DFT results

r²SCAN+SOC run on Y3NiIn3Si2 (space group P31m, trigonal), neutral silicon interstitial, pure-element reservoirs, 27-atom supercell (remark: doubtful: it includes the strain energy of another functional's geometry) finished: formation energy = 2.56 eV
r²SCAN+rVV10 run on Co3PdNi2 (space group P-6m2, hexagonal), neutral cobalt-site vacancy (next to 6 Co, 3 Ni and 3 Pd), pure-element reservoirs, 54-atom supercell (remark: doubtful: it includes the strain energy of another functional's geometry) finished: formation energy = 1.73 eV